Simulation summary

Within r2SCAN+rVV10, cation-codoped polar orthorhombic Hf0.5Zr0.5O2 containing Ge (6.25% of cation sites) and Ti (6.25% of cation sites) (zero stress, single Hf14Zr14Ge2Ti2O64 SQS, single domain, axis 1 ∥ long axis, axis 3 ∥ P (fluorite reference)) (remark: not checked against measurements; functionals disagree widely) is found to have a piezoelectric constant d33,f of a clamped film (along c) of -6.02 pm/V.
Within transition-state theory on rev-vdW-DF2//r2SCAN+rVV10, the reaction O-H* + Hf(MeCp)2Me2 → O-Hf(MeCp)2Me* + CH4 (Hf(MeCp)2Me2 = dimethylbis(methylcyclopentadienyl)hafnium) at a full inhibitor layer of (dimethylamino)trimethylsilane (bound by SiMe3(NMe2) + H* → SiC3H9* + C2H7N; 2.5 per nm²) on amorphous HfO2 film surface with an areal OH density of 6.7/nm² (1.19 nm² slab cell, gas phase at 10 Pa) (remark: not checked against measurements; a surface atom is drawn up, over an unknown barrier; one patch of a glass that a learned potential made; with estimated vibrations) is found to have a Arrhenius activation energy of desorption of the gaseous product (250 °C) of 0.13 eV and a log10 of the rate constant of desorption of the gaseous product in s⁻¹ (250 °C) of 11.7.
the reaction Zn(C2H5)(dmap)* → Zn(dmap)* + C2H5* on Cu(111) (dmap: 1-dimethylamino-2-propoxide) was studied in rev-vdW-DF2, where its Zn-C distance in the transition state (breaking bond) equals 2.46 Å, its magnitude of the transition state's imaginary frequency (rigid slab) equals 115 cm-1, its net Bader charge on the adsorbate in the transition state equals -0.09 e and its zero-point correction to the forward barrier equals -0.01 eV.
Within r2SCAN, the H-decorated Σ19 (116)/[1-10] STGB in BCC Mo (interstitial segregant, 1.63 atoms/nm² of boundary) is found to have a shortest H-Mo distance of 1.95 Å, a Bader charge of the H solute of -0.54 e and an expansion normal to the boundary, relative to the clean one of 0.05 Å.
Within rev-vdW-DF2//r2SCAN+rVV10, the removal of one surface atom as AlF(g) on F-covered Al(110) at a coverage of 13.3 F atoms/nm², starting from the clean surface (surface area of 0.90 nm² per cell) (remark: not checked against measurements; a rebuilt layer, which a real surface needn't reach; an upper bound) is found to have a removal energy (at the easiest site found, with any ligands taken from the surface) of 2.44 eV.
NaMo6Se8 (space group R-3) (r2SCAN structure) was studied in r2SCAN + Boltzmann transport with a constant mean free path (remark: this method missed its lab check), where its apparent carrier density from the size of the mean Hall coefficient at 295 K equals 0.631 ×10²² cm⁻³ and its Hall mobility at 295 K per nm of mean free path equals 2.08 cm²/(V s).
Within transition-state theory on HSE06-D3(BJ)//r2SCAN+rVV10, the reaction O-[C3H9Si]* + Hf(NMe2)4 → O-Hf(NMe2)3* + [C3H9Si]NMe2 (Hf(NMe2)4 = tetrakis(dimethylamido)hafnium) at a full inhibitor layer of (dimethylamino)trimethylsilane (bound by SiMe3(NMe2) + H* → SiC3H9* + C2H7N; 3.0 per nm²) on hydroxylated (-111) surface of monoclinic ZrO2, with 4.5 bridging OH groups per nm² (1.33 nm² slab cell, gas phase at 10 Pa) (remark: not checked against measurements; from a constrained structure, not a true saddle; with estimated vibrations) is found to have a log10 of the rate constant of the reaction from the adsorbed state in s⁻¹ (250 °C) of -33.3.
ScRu2 (space group P63/mmc) was studied in PBEsol + Boltzmann transport (remark: the same calculation in r2SCAN missed its lab check; the mean free path is too short for Boltzmann transport to be reliable), where its phonon-limited resistivity at 295 K (along a) equals 68.5 μΩ cm, its phonon-limited resistivity at 295 K (along c) equals 39.2 μΩ cm and its phonon-limited resistivity at 295 K (averaged over directions) equals 54.8 μΩ cm.